According to PBEsol, a neutral native phosphorus interstitial (P_{i}) in triclinic Al2Ga3InP6 (P1) (periodic cell with 24 atoms) (remark: doubtful) has a M_tot per cell of 0.000 μB and a largest single-site spin moment (m_max) of 0.000 μB.
According to PBE+D3(BJ), Ga substituting for Zn in zinc-blende ZnS (F-43m) (1 in 16) has a M_tot per cell of 0.926 μB and a largest single-site spin moment (m_max) of 0.401 μB.
According to HSE06@PBE, a gallium-on-cadmium substitution (Ga_{Cd}) in rhombohedral CdF6Pt (R-3) (1/4 substitution) (remark: doubtful) has a M_tot per cell of 1 μB.
According to LDA, a neutral beryllium vacancy defect (Vac_{Be}) (site 3 of 5) in monoclinic Be5CdO6 (Cm) (periodic cell with 36 atoms) has a M_tot per cell of 2 μB and a largest single-site spin moment (m_max) of 0.354 μB.
According to LDA, a neutral silicon vacancy defect (Vac_{Si}) (site 2 of 7) in monoclinic Ge5Si7 (Cm) (periodic cell with 36 atoms) (remark: doubtful) has a M_tot per cell of 0.333 μB and a largest single-site spin moment (m_max) of 0.168 μB.
According to PBEsol, a titanium-on-indium substitution (Ti_{In}) (site 1 of 2) in tetragonal CuIn2LiSe4 (I-4) (25% Ti-doped) has a M_tot per cell of 0.958 μB and a largest single-site spin moment (m_max) of 0.629 μB.
According to PBE, the neutral copper interstitial (Cu_{i}) in diamond cubic Si (Fd-3m) (periodic cell with 32 atoms) (remark: doubtful) has a M_tot per cell of 0.000 μB and a largest single-site spin moment (m_max) of 0.000 μB.
At the PBE level, a neutral germanium vacancy defect (Vac_{Ge}) in pyrochlore Ge2In2O7 (periodic cell with 44 atoms) shows a M_tot per cell of 4 μB and a largest single-site spin moment (m_max) of 0.422 μB.
According to PBEsol, a gallium-on-zinc substitution (Ga_{Zn}) in trigonal N2SiZn (P3m1) (1/9 substitution) (remark: doubtful) has a M_tot per cell of 0.003 μB and a largest single-site spin moment (m_max) of 0.000 μB.
At the LDA level, a neutral arsenic vacancy defect (Vac_{As}) (site 2 of 3) in orthorhombic Al6As3PSb2 (Pmm2) (periodic cell with 24 atoms) (remark: doubtful) shows a M_tot per cell of 0.332 μB and a largest single-site spin moment (m_max) of 0.020 μB.
At the optB88-vdW level, C substituting for N in Ge3N4 (I-43d) (1 in 16) shows a M_tot per cell of 1 μB and a largest single-site spin moment (m_max) of 0.369 μB.
At the r2SCAN+rVV10 level, a neutral oxygen vacancy defect (Vac_{O}) (site 2 of 3) in MoO3-II (periodic cell with 32 atoms) shows a M_tot per cell of 0.000 μB and a largest single-site spin moment (m_max) of 0.000 μB.